First-principles data

Within r2SCAN, Zr substituting for Sn in NiAs-type IrSn (space group P63/mmc) (4.17% Zr) is found to have an electronic density of states near the Fermi level (within about 0.4 eV) of 0.400 states/eV per atom. a (10-11)-oriented RhPt<sub>2</sub>Al<sub>4</sub> surface (space group R-3m) (thickness t = 10.8 Å) was studied in r2SCAN+SOC, where its WF equals 4.05 eV.